Ga₆PAs₂Sb₃ in No. 8, neutral missing Ga atom (next to 2 As and 2 Sb), supercell of 36 atoms / DFT (r2SCAN) (remark: doubtful) / total magnetic moment per cell: 0.000 μB / largest on-site spin moment: 0.000 μB
Ni₇Ti₆ in No. 166, (101̄1) surface, 4.0 Å thin film / hybrid DFT (HSE06) / electronic DOS in a window of about ±0.2 eV centered on the Fermi energy: 0.728 states/eV per atom
AgPdF₄ in No. 12 / DFT (PBEsol) / bulk modulus: 68 GPa
In2GaAs2Sb in Pm, Hf substituting for In (site 1 of 4), 25% Hf / LAK / calculated max. energy gap near E_F: 0.587 eV / calculated E_LUMO − E_HOMO: 0.000 eV
Zn₂HgCdSe₄ in No. 6, Al dopant on a Hg site, 1 in every 4 substituted / DFT (r2SCAN) / lattice constant a: 6.913 Å / unit-cell edge length b: 4.153 Å / c-axis length: 7.166 Å / ⟨d_NN⟩ (dopant site, 4-fold coordination): 2.413 Å / atomic volume change ΔΩ/Ω_0: -0.445 %
Zn₂Ni₉Co₃Ru₂ in No. 42 / DFT (PBEsol) / crystal density: 9.830 g/cm^3 / average distance from each atom to its closest neighbor: 2.467 Å / lattice constant a: 7.048 Å / unit-cell edge length b: 7.083 Å / c-axis length: 14.05 Å / average bond length from Ni to its 12 closest atoms: 2.494 Å
ordered Hf₀.₇₅Ti₀.₂₅Se₂, neutral missing Hf atom (site 2 of 2) in a sheet, 36-atom simulation cell, with respect to the elemental phases / DFT (PBEsol) / formation energy E_f: 7.08 eV
CmCl₃ in No. 176, (101̄0) surface, 6.4 Å thin film / BEEF-vdW / net magnetization: 1.75 μB/atom